Simulation summary

amorphous In-Ga oxide (In:Ga = 1:5), O atom (bonded to 1 In and 2 Ga at 1.85 to 2.11 Å) (the higher in coupling of 2 such), defect-free, quenched sample 2 by HSE06 on r2SCAN geometries (remark: such values missed their lab check; a learned potential made the glass) => ¹⁷O quadrupole coupling C_Q (eQV_zz/h) 5.38 MHz
N_O in low-density a-InGaZnO4 (5.53 g/cm³), oxygen position formerly bound to gallium (1.86 Å), zinc (1.96 Å) and indium (2.11 Å) by HISS (remark: a learned potential made the glass; not checked against measurements, and a related check on crystals missed; a single hole may be bound too weakly; one site in one model) => Ec − ε(+/0) 1.56 eV, Ec − ε(0/-) 0.92 eV, ε(+/0) − Ev 2.01 eV, ε(0/-) − Ev 2.65 eV
gaseous SiH3(NHiPr) by PBE0-D3(BJ) => minimum Si-H distance from the central atom to a ligand 1.485 Å, upper end of the range of central Si to ligand H distances 1.495 Å, central-atom-to-ligand Si-N distance 1.714 Å, IAO charge on the central Si 0.79 e, q(Si) of the central atom from Bader analysis 2.83 e
gas-phase dissociative electron attachment e⁻ + TaCl3(OEt) → TaCl2(OEt) + Cl⁻ by B2GP-PLYP-D3(BJ)//ωB97X-D3(BJ) (remark: not checked against measurements) => thermodynamic energy threshold E_thr at 0 K 0.82 eV
charge-compensated Fe-doped tetragonal Hf0.5Zr0.5O2 (P42/nmc) with Fe on 12.5% of cation sites and vacancies on 3.12% of O sites, fully relaxed, single Hf14Zr14Fe4O62 SQS by GGA-PBEsol (remark: the same calculation in r2SCAN+rVV10 missed its lab check; the tetragonal cell is distorted, and is tetragonal only on average) => mean static dielectric constant at fixed strain 28.4, smallest principal static relative permittivity, strain-clamped 24.5, median principal value of the static relative permittivity tensor, constant strain 29.5, largest principal low-frequency dielectric constant, clamped (fixed strain) 31.4
amorphous ternary oxide containing indium and zinc in a mole ratio of 1 to 1, O atom (bonded to 3 In and 1 Zn at 1.99 to 2.27 Å), quenched sample no. 2, free of defects by r2SCAN with semicore states (remark: such values missed their lab check; a learned potential made the glass) => ¹⁷O quadrupole coupling C_Q (eQV_zz/h) -0.98 MHz
amorphous In-Ga-Zn-O (In:Ga:Zn = 5:1:6), In atom (neighbours O at 2.06, 2.08, 2.11 and 2.22 Å; H at 2.09 Å; nearest metal Zn at 3.06 Å; 2.09 Å from the defect) at interstitial H (charge 0; as H on metal; nearest metals Zn at 1.8 Å, Zn at 1.8 Å, In at 2.1 Å, Zn at 2.9 Å and In at 3.5 Å) by r²SCAN (remark: a learned potential made the glass; the structure isn't a minimum in HSE06; this method's Ga and In couplings were 30 to 70% too small in two measured radicals; the isotropic part lacks core polarization; this form is never the stable one in HSE06) => a_iso(¹¹⁵In) -110 MHz, principal hyperfine parameter Aii of ¹¹⁵In (smallest in magnitude) -97.0 MHz, ¹¹⁵In HFCC (intermediate-magnitude principal component) -115 MHz, principal value of A(¹¹⁵In) with the largest magnitude -119 MHz
reaction cyclo[C(CH(CH3)2)CHCH2C(CH3)CHCH]* → cymene* + H* on Ru(10-11), cymene: p-cymene by rev-vdW-DF2 (remark: not checked against measurements) => ΔrE for separately adsorbed species -0.78 eV
Pt(MeCp)Me3 adsorbed on TiN(111), with a full layer of O in the places of the next N, molecular adsorbate, areal density 1.08 nm⁻² by r2SCAN+rVV10 (remark: an idealized termination; a bond of the surface opens) => slab deformation energy 1.62 eV, adsorbate preparation energy 0.24 eV, interaction energy between the distorted adsorbate and distorted surface -2.53 eV, nonlocal dispersion contribution to the adsorption energy -0.58 eV
the gas-phase dissociation PH2F⁺ → PHF⁺ + H by ωB97M-V//ωB97X-D3(BJ) (remark: not checked against measurements) => dissociation energy D_0 2.56 eV
reaction SiI2OH* → SiIOH* + I* on Ru/Si-terminated CsCl-type RuSi(110) by r2SCAN+rVV10//rev-vdW-DF2 (remark: not checked against measurements) => ΔrE for separately adsorbed species 0.06 eV
Mo3Si(110) slab containing one Si_Mo antisite defect 1.5 Å from its Si-terminated surface, off-site relaxation of Si by RPBE on rescaled rev-vdW-DF2 geometries (remark: the same calculation in rev-vdW-DF2 missed its lab check on pure metals) => substitution energy of Si for Mo relative to bulk Si and bulk Mo 0.44 eV, energy of the impurity at this site relative to the same kind of site 4.1 Å deep (negative means more stable here) -0.57 eV
non-crystalline SiCN hydrogenated to 21 at.% H (cell formula Si46N32C26H28), reaction Si-H + NH3 → Si-NH2 + H2 of one molecule with one Si-H bond, at one 1.49 Å bond picked for a low transition state, with the attacked Si bonded to 1 H and 3 C, and the leaving H to 1 Si, with the molecule beside it, before it reacts by r2SCAN+rVV10 (remark: the glass is a bond-switching model) => Bader charge on Si at the site of attack 2.73 e, leaving H Bader charge -0.67 e, AIM charge on the nitrogen atom from the reactant molecule -1.20 e, net Bader charge on the transferring H 0.41 e
A-lanthanum oxide, O–O defect pair (O_i–O_i), most stable configuration of each charge state by HSE (remark: the pair may not be bound; not checked against measurements) => defect relaxation volume for q = 0 21.5 Å^3, rate of change of formation energy with (001) in-plane biaxial tensile strain at charge 0 -180 meV/%, dE_f/dε for uniaxial stress ∥ [100] (ε > 0 in tension, q = 0, min. over orientations) -87 meV/%, dE_f/dε for uniaxial stress ∥ [100] (ε > 0 in tension, q = 0, max. over orientations) 16 meV/%
reaction Rh(CH2CHCH2)3(g) + 1/2 [Al(N(CH3)2)3]2(g) → RhAl(s) + 3 CH3CHCH2(g) + 3 HCN(g) + 3 CH4(g) by optB88-vdW//rev-vdW-DF2 (remark: this method missed its lab check, putting depositions too far uphill) => reaction energy (electronic) 1.57 eV, Gibbs reaction energy at 200 °C, all gases at 1 bar each -4.83 eV, Gibbs reaction energy at 300 °C, all gases at 1 bar each -6.03 eV, Gibbs reaction energy at 400 °C, all gases at 1 bar each -7.22 eV
wurtzite AlN alloyed with Ga and Lu at 8.33% and 8.33% of the cation sites, respectively, fully relaxed, single Al40Ga4Lu4N48 SQS by r2SCAN+rVV10 (remark: this method missed its lab check) => electromechanical coupling factor kt² 7.5 %